* LaPtAs (space group P6_3/mmc), phosphorus on the arsenic site, 1 of 12 replaced: r²SCAN+SOC density of states within about 0.4 eV of the Fermi energy 0.302 states/eV per atom
* Nb2AsP (space group Cm), Hf substituting for Nb (site 3 of 6), 16.7% Hf: DFT-PBEsol density of states within about 0.4 eV of the Fermi energy 0.486 states/eV per atom
* MnRuCoGa (space group F-43m), neutral Co-on-Mn antisite, 32-atom cell: BEEF-vdW density of states within about 0.4 eV of the Fermi energy 0.885 states/eV per atom, spin polarisation of the electronic states near the Fermi level 46.56 %, total magnetization of the cell 25.29 μ_B, highest spin moment of any atom 2.752 μ_B
* hcp Ti, substitutional palladium atom, 1 of 36 replaced: DFT-HSE06 density of states within about 0.4 eV of the Fermi energy 0.715 states/eV per atom
* AuSb (space group Pnma), (100)-oriented surface, 12.3 Å slab: MS-PBEl density of states within about 0.4 eV of the Fermi energy 0.445 states/eV per atom
* AuIn2 (space group Fm-3m), silver on the indium site, 1 of 16 replaced: DFT-PBEsol density of states within about 0.4 eV of the Fermi energy 0.341 states/eV per atom
* CuAl2-type Ta2Ni (space group I4/mcm), germanium on the nickel site, with 12.5% germanium: r²SCAN+SOC density of states within about 0.4 eV of the Fermi energy 0.793 states/eV per atom
* VIn31 (space group I4/mmm): r²SCAN+rVV10 density of states within about 0.4 eV of the Fermi energy 0.444 states/eV per atom, spin polarisation of the electronic states near the Fermi level 7.20 %, highest spin moment of any atom 3.118 μ_B
* BiInNi2O6 (space group R3), neutral In vacancy, 40-atom cell: rVV10 density of states within about 0.4 eV of the Fermi energy 0.413 states/eV per atom, spin polarisation of the electronic states near the Fermi level 3.69 %, total magnetization of the cell 4.915 μ_B, highest spin moment of any atom 1.000 μ_B
* Sc3SbSe2 (space group C2/c): DFT-HSE06 density of states within about 0.4 eV of the Fermi energy 0.430 states/eV per atom
* MgScSe2 (space group P-3m1), neutral native scandium interstitial, simulation box of 36 atoms: DFT-r2SCAN density of states within about 0.4 eV of the Fermi energy 0.418 states/eV per atom
* La2Pd4AuSb3 (space group P-4m2), neutral antimony vacancy (4-fold site), simulation box of 30 atoms: DFT-PBEsol density of states within about 0.4 eV of the Fermi energy 0.559 states/eV per atom
* Hf5VC2N4 (space group P3m1), neutral nitrogen vacancy (site 4 of 4), simulation box of 48 atoms: DFT-PBEsol density of states within about 0.4 eV of the Fermi energy 0.308 states/eV per atom
* GaAl2N2As (space group P3m1): BEEF-vdW density of states within about 0.4 eV of the Fermi energy 0.121 states/eV per atom
* Cs3RbIr2Cl2Br10 (space group Pmm2): DFT-PBEsol density of states within about 0.4 eV of the Fermi energy 0.650 states/eV per atom, spin polarisation of the electronic states near the Fermi level -32.02 %, highest spin moment of any atom 0.488 μ_B, energy relative to the composition-weighted average of Cs2IrClBr5 and Rb2IrClBr5 in their I4mm forms 0.520 meV per atom
* Ti2Ru4PtAl3 (space group Cm): r²SCAN+SOC density of states within about 0.4 eV of the Fermi energy 0.344 states/eV per atom
* 4Hb-TaSe2, vanadium on the tantalum site (site 2 of 2), with 25% vanadium: optB86b-vdW density of states within about 0.4 eV of the Fermi energy 0.522 states/eV per atom, highest spin moment of any atom 0.789 μ_B
* rock-salt ZrN (space group Fm-3m), Ce substituting for Zr, 1 in 16: HSEsol density of states within about 0.4 eV of the Fermi energy 0.288 states/eV per atom
* Ta5Fe (space group C2/m): HSE12s density of states within about 0.4 eV of the Fermi energy 0.798 states/eV per atom, spin polarisation of the electronic states near the Fermi level -5.11 %, highest spin moment of any atom 3.402 μ_B
* Zr2TiMo3N6 (space group P312), sulfur on the nitrogen site, 1 of 18 replaced: r²SCAN+D3(BJ)-ATM (remark: doubtful: the cells may differ in a second way, such as a distortion that only some of them made, so their differences needn't come from the stated change) density of states within about 0.4 eV of the Fermi energy 0.319 states/eV per atom
* Ti3TaWC5 (space group R3m), neutral Ta-on-Ti antisite (site 3 of 3), 40-atom cell: r²SCAN+SOC density of states within about 0.4 eV of the Fermi energy 0.260 states/eV per atom
* AlB2-type TaB2, aluminum on the tantalum site, with 25% aluminum: WC density of states within about 0.4 eV of the Fermi energy 0.278 states/eV per atom
* Ir2Cu3Al5 (space group C2/m): DFT-PBEsol density of states within about 0.4 eV of the Fermi energy 0.302 states/eV per atom
* SnGe9 (space group I-4m2), bismuth on the tin site, 1 of 5 replaced: DFT-PBEsol density of states within about 0.4 eV of the Fermi energy 0.154 states/eV per atom
* WTi2C2Si (space group P3m1): DFT-HSE06 density of states within about 0.4 eV of the Fermi energy 0.310 states/eV per atom
* La2Au4Al3Si (space group P-4m2), platinum on the gold site (site 1 of 3), 1 of 16 replaced: WC density of states within about 0.4 eV of the Fermi energy 0.516 states/eV per atom
* Ba2LaTi3O9 (space group P2/m), Nb substituting for Ti (site 2 of 2), 1 in 6: DFT-r2SCAN density of states within about 0.4 eV of the Fermi energy 0.256 states/eV per atom
* C14 Be2W (space group P63/mmc), Zr substituting for W, 1 in 12: TM density of states within about 0.4 eV of the Fermi energy 0.292 states/eV per atom
* WMoSiGe3 (space group Amm2): BEEF-vdW density of states within about 0.4 eV of the Fermi energy 0.217 states/eV per atom
* Y3GaN (space group R-3m): DFT-r2SCAN density of states within about 0.4 eV of the Fermi energy 0.364 states/eV per atom
* Ca5Mg4Al (space group P4/mmm), neutral calcium-on-aluminum antisite defect, simulation box of 40 atoms: DFT-HSE06 density of states within about 0.4 eV of the Fermi energy 0.621 states/eV per atom
* Sr2Pd3AgBi4 (space group P-4m2), neutral strontium vacancy, simulation box of 30 atoms: DFT-PBEsol density of states within about 0.4 eV of the Fermi energy 0.471 states/eV per atom